First-principles data

1. gas-phase reaction Ti(C5Me5)H(OMe)2 → Ti(C5Me5)(OMe) + MeOH: transition-state theory on ωB97M(2)//PBE0-D3(BJ) (remark: not checked against measurements; the saddle lies below the separated products; the program warned about an electronic state; the products need a change of spin) log10 of the high-pressure rate constant in s⁻¹ (200 °C) -12.4, log10 of the high-pressure rate constant in s⁻¹ (300 °C) -7.9, log10 of the high-pressure rate constant in s⁻¹ (400 °C) -4.7